{"formula": "monoclinic C9H12N4O", "sg": "P2_1", "xc": "r2SCAN+rVV10", "bulk modulus [GPa]": 13}
{"formula": "triclinic barium cobalt ruthenium oxide BaCoRuO5", "sg": "P-1", "xc": "r2SCAN+U", "bulk modulus [GPa]": 89}
{"formula": "orthorhombic barium yttrium silicide BaYSi4", "sg": "Pbam", "xc": "r2SCAN", "bulk modulus [GPa]": 64}
{"formula": "orthorhombic Sr-Mg-In compound Sr3Mg3In8", "sg": "Immm", "xc": "r2SCAN", "bulk modulus [GPa]": 41}
{"formula": "tetragonal strontium tin ruthenium oxide Sr3SnRuO7", "sg": "I4mm", "xc": "r2SCAN", "bulk modulus [GPa]": 148}
{"formula": "V6Mo5Pd", "sg": "Immm", "xc": "r2SCAN", "bulk modulus [GPa]": 233}
{"formula": "KRh2P2", "sg": "I4/mmm", "xc": "r2SCAN", "bulk modulus [GPa]": 60}
{"formula": "tetragonal Pt-Au-Zn compound Pt5AuZn4", "sg": "P4/mmm", "xc": "r2SCAN", "bulk modulus [GPa]": 199}
{"formula": "Ca2Pd2Bi", "sg": "Immm", "xc": "r2SCAN", "bulk modulus [GPa]": 66}
{"formula": "orthorhombic Gd(SeO3)Cl", "sg": "Pnma", "xc": "r2SCAN", "bulk modulus [GPa]": 40}
{"formula": "CuNiFeF6", "sg": "P42nm", "xc": "r2SCAN+U", "bulk modulus [GPa]": 120}
{"formula": "monoclinic niobium vanadium telluride Nb2VTe4", "sg": "C2/m", "xc": "r2SCAN", "bulk modulus [GPa]": 66}
{"formula": "monoclinic potassium aluminum selenide K3AlSe3", "sg": "P2_1/c", "xc": "r2SCAN+rVV10", "bulk modulus [GPa]": 21}
{"formula": "orthorhombic barium lutetium oxide BaLu2O4", "sg": "Pnma", "xc": "r2SCAN", "bulk modulus [GPa]": 135}
{"formula": "hexagonal praseodymium manganese copper phosphide Pr2Mn3Cu9P7", "sg": "P-6", "xc": "r2SCAN", "bulk modulus [GPa]": 115}
{"formula": "alpha-WO3", "sg": "P4/nmm", "xc": "r2SCAN", "bulk modulus [GPa]": 166, "experiment": "WO3 (P21/c): bulk modulus = 27 GPa"}